Calculated properties

When Ta_Mg in Mg3CdTe4 (P-43m, cubic) (chemically ordered alloy, elemental reservoirs (Δμi = 0 for all species)) is calculated with rev-vdW-DF2 with HSE06 band edges (remark: not checked against measurements), the formation energy with Fermi level in mid gap is 3.98 eV and the most stable charge with Fermi level in mid gap is 1 e. When Si_Zn in zinc-blende ZnS (F-43m, cubic) (chemical potentials referenced to the elemental phases) is calculated with rev-vdW-DF2 with HSE06 band edges (remark: not checked against measurements), the formation energy with Fermi level in mid gap is 2.00 eV and the most stable charge with Fermi level in mid gap is 2 e. We ran HSE06 on In_Al in rhombohedral perovskite LaAlO3 (chemical potentials referenced to the elemental phases) (remark: not checked against measurements) and found that its formation energy with Fermi level in mid gap is 5.58 eV, its most stable charge with Fermi level in mid gap is 0.00 e, its formation energy with Fermi level at valence band top (charge +1) is 5.37 eV and its formation energy with Fermi level at valence band top (charge 0) is 5.58 eV. When Zr_Zn in MgZnO2 (Pmc21, orthorhombic) (chemically ordered alloy, elemental reservoirs (Δμi = 0 for all species)) is calculated with rev-vdW-DF2 with HSE06 band edges (remark: an unsure finite-size correction; not checked against measurements), the formation energy with Fermi level in mid gap is -4.72 eV and the most stable charge with Fermi level in mid gap is 2 e. We ran r2SCAN+rVV10 with HSE06 band edges on Pt_As in α-As2Se3 (Wyckoff 4e, CN = 3 (Se), ⟨d⟩ = 2.42 Å, μ = μ(pure element) for each species) (remark: not checked against measurements) and found that its formation energy with Fermi level in mid gap is 1.01 eV and its most stable charge with Fermi level in mid gap is 0.00 e. We ran HSE06 on Cr_Mg in MgZnSe2 (P-4m2, tetragonal) (chemically ordered alloy, elemental reservoirs (Δμi = 0 for all species)) (remark: a hybrid suits this metal reservoir poorly; not checked against measurements) and found that its formation energy with Fermi level in mid gap is 1.68 eV, its most stable charge with Fermi level in mid gap is 0.00 e, its formation energy with Fermi level at valence band top (charge +1) is 0.92 eV, its formation energy with Fermi level at valence band top (charge 0) is 1.68 eV and its formation energy with Fermi level at valence band top (charge -1) is 4.24 eV. We ran r2SCAN with HSE06 band edges on Sn_Mg in MgZn3Se4 (P-43m, cubic) (chemically ordered alloy, elemental reservoirs (Δμi = 0 for all species)) (remark: not checked against measurements) and found that its formation energy with Fermi level in mid gap is 3.08 eV and its most stable charge with Fermi level in mid gap is 2 e. When Mn_i in trigonal Te (chemical potentials referenced to the elemental phases) is calculated with rev-vdW-DF2 with HSE06 band edges (remark: an unsure finite-size correction; a lower state may be missing; not checked against measurements), the formation energy with Fermi level in mid gap is 0.68 eV and the most stable charge with Fermi level in mid gap is 1 e.